| Compound | System | Method | Remark | Stable charge with the Fermi level at the VBM of amorphous In2O3 [e] | Stable charge with the Fermi level at the CBM of amorphous In2O3 [e] |
|---|---|---|---|---|---|
| V_O + N near the interface of a-HfO2 on a-In2O3 | distance from interface 1 into the amorphous In2O3: 2.4 Å | TASK | one site in one model; shallow levels aren't counted; includes a wider rearrangement of the stack | 4 | -1 |